First-principles data

* bare TiN(100) versus amorphous SiO2 with 4.1 OH per nm², initial uptake of MoOCl4 after the inhibitor ethanol (100 Pa; a layer with a one-molecule gap in each cell wherever it stays), precursor at 10 Pa: transition-state theory on r2SCAN+rVV10 (no better than guessing on published processes) (remark: this method missed its lab check on sticking probabilities; first steps on ideal surfaces, not a film's selectivity; one patch of a glass that a learned potential made; the slab has a lower form; this approach missed its lab check on selectivity; uptake on TiN(100) is rough) log10(rate on TiN(100) / rate on SiO$_{2}$) at 250 °C 1.2